Simulation summary

rev-vdW-DF2 predicts that a layer of atomic F on the Mo/Si-terminated tetragonal MoSi2(110) surface (5.6 at./nm² of F) (remark: this method missed its lab check on pure metals) has a mean adsorption energy per F atom (F taken from gaseous HF minus ½ H2, negative if exothermic) of -0.98 eV. RPBE on rescaled rev-vdW-DF2 geometries predicts that a layer of atomic F on the N-terminated ε-TaN(10-11) surface (4.8 at./nm² of F) (remark: the same calculation in rev-vdW-DF2 missed its lab check on pure metals) has a mean adsorption energy per F atom (F taken from gaseous HF minus ½ H2, negative if exothermic) of -2.01 eV. BEEF-vdW on rescaled rev-vdW-DF2 geometries predicts that an adsorbed layer of atomic fluorine on the Si/Ti-terminated TiSi(210) surface (axes b < c < a, 10.3 F atoms/nm²) (remark: the same calculation in rev-vdW-DF2 missed its lab check on pure metals; metastable, as a structure with a displaced host atom lies lower) has a mean adsorption energy per F atom (F taken from gaseous HF minus ½ H2, negative if exothermic) of -0.99 eV. RPBE on rescaled rev-vdW-DF2 geometries gives an adsorbed layer of atomic fluorine on the Al/Co-terminated CoAl(110) surface (10.3 at./nm² of F) (remark: the same calculation in rev-vdW-DF2 missed its lab check on pure metals; magnetic, but relaxed without spin; metastable, as a structure with another adatom moved lies lower) a mean adsorption energy per F atom (F taken from gaseous HF minus ½ H2, negative if exothermic) of -0.69 eV.